{"compound": "zinc azide", "space_group": "C2, no. 5", "method": "r²SCANh", "total (electronic + ionic) dielectric constant": 5}
{"compound": "LaZrSbO6", "space_group": "P312, no. 149", "method": "PBE0", "total (electronic + ionic) dielectric constant": 18}
{"compound": "LaGaTeO6", "space_group": "P312", "method": "DFT-r2SCAN", "total (electronic + ionic) dielectric constant": 14}
{"compound": "Li8SiO6", "space_group": "P63cm", "method": "DFT-HSE06", "total (electronic + ionic) dielectric constant": 7}
{"compound": "Zn2WO4", "space_group": "C2/c, no. 15", "method": "r²SCAN+U", "total (electronic + ionic) dielectric constant": 20}
{"compound": "BaAlBO4", "space_group": "R3", "method": "DFT-HSE06", "total (electronic + ionic) dielectric constant": 10}
{"compound": "MgAl2SnAs4", "space_group": "I-42m", "method": "HSEsol", "total (electronic + ionic) dielectric constant": 11}
{"compound": "Cu2MgSiS4", "space_group": "Pmn21", "method": "DFT-r2SCAN", "total (electronic + ionic) dielectric constant": 8}